Calculations on rhombohedral InBSb₂ (R3m) with LAK yield an enthalpy of formation of 0.34 eV per atom.